First-principles data

trigonal Zn6S4SeTe [P3m1]
functional: GGA-PBEsol
V/N: 21.1 Å³ per atom